Simulation summary

BEEF-vdW gives CuAuHgSiSe4 (space group I-4) (remark: doubtful: the cell and its end members may not have kept one structure) a ΔE_mix vs. I-42m Cu2HgSiSe4 and I-42m Au2HgSiSe4 of -0.397 meV atom⁻¹.